First-principles data

formula, space group, functional, ρλ along the worst axis [×10⁻¹⁶ Ω m²]
CuRhTiZn, I-4m2, r²SCAN, 64.8
Mg5Zn6, Cmmm, r²SCAN, 17.5